First-principles data

| Crystal | Symmetry | Case | Theory | Remark | Result |
|---|---|---|---|---|---|
| Mn2CrO4 | C2/c | at 600 K | r²SCAN+U | - | upper cut-off frequency enclosing 50% of the integrated spectral thermal conductivity κ(ω) for 100 nm grains 93 cm⁻¹; upper cut-off frequency enclosing 90% of the integrated spectral thermal conductivity κ(ω) for 100 nm grains 255 cm⁻¹ |
| α-lithium gallate | R-3m, #166 | T/K = 300 | r2SCAN | - | upper cut-off frequency enclosing 50% of the integrated spectral thermal conductivity κ(ω) for 100 nm grains 149 cm⁻¹; upper cut-off frequency enclosing 90% of the integrated spectral thermal conductivity κ(ω) for 100 nm grains 342 cm⁻¹ |
| cubic silicon diphosphide | - | - | r2SCAN | - | rms vibrational amplitude of silicon along a single axis at T = 298 K 0.070 Å; rms vibrational amplitude of phosphorus along a single axis at T = 298 K 0.064 Å |
| rhombohedral CoAl2Cr3S8 | R3m, #160 | - | HSE06 | - | optical permittivity ε_opt 8.48; refractive index 2.91; birefringence 0.000; R (below Eg) 0.239; electronic polarisability 41.9 Å³ per formula unit |
| orthorhombic Cd2ZnS3 | Imm2, #44 | mobile electrons | HSE06 + SOC | - | S at carrier concentration 1e+18 cm⁻³ and T = 900 K -421 μV/K; S at carrier concentration 1e+19 cm⁻³ and T = 900 K -230 μV/K; S at carrier concentration 1e+20 cm⁻³ and T = 900 K -83 μV/K |
| La2Zn6Ge3 | P-62m | - | HSE06 + SOC | - | Seebeck coefficient at zero doping and 300 K with 1/τ(E) ∝ DOS(E) 11 μV/K; Seebeck coefficient at zero doping and 600 K with 1/τ(E) ∝ DOS(E) 12 μV/K; Seebeck coefficient at zero doping and 900 K with 1/τ(E) ∝ DOS(E) 10 μV/K |
| BaNd2ZnS5 | I4/mcm | - | r2SCAN | - | averaged Ba self-IFC 48 N/m; averaged Nd self-IFC 117 N/m; averaged Zn self-IFC 123 N/m; averaged S self-IFC 102 N/m |
| monoclinic palladium selenate (PdSeO4) | C2/c, #15 | mobile electrons | r²SCAN + SOC | The undoped crystal's own electrons and holes change the coefficient by 10 μV/K or more up to 10¹⁸ per cm³ at 900 K, and the second set's often at heavier doping and lower temperature too. Those values hang on the gap, and on giving electrons and holes the same relaxation time. r2SCAN usually makes a gap too narrow. HSE06 gives these bands a gap of 3.26 eV | S at carrier concentration 1e+18 cm⁻³ and T = 900 K -832 μV/K; S at carrier concentration 1e+19 cm⁻³ and T = 900 K -644 μV/K; S at carrier concentration 1e+20 cm⁻³ and T = 900 K -446 μV/K; S at carrier concentration 1e+21 cm⁻³ and T = 900 K -246 μV/K |